Calculated properties

The 12 non-hydroxyl O atoms (those within 4 Å of the defect) at interstitial H (charge +1; as a hydroxyl; nearest metals Zn at 2.2 Å, In at 2.5 Å, In at 2.6 Å, Ga at 2.6 Å and In at 2.7 Å) in amorphous InGaZnO4 (a-InGaZnO4) was studied in DFT (r2SCAN) (remark: not checked against measurements; a learned potential made the glass; without the cell's charged background, about 0.2 eV higher per unit of positive charge), where its average initial-state O 1s BE shift vs. the same atoms in the defect-free cell equals 0.15 eV.